Formula & Space group & System & Functional & Energy relative to the unstrained cell [meV/atom] & Mean in-plane stress, positive in tension [GPa] \\
\hline
zinc-blende CdS & F-43m & +3% biaxial strain in the (001) plane, other dimensions held & Stillinger-Weber (force field) & 19.33 & 3.937 \\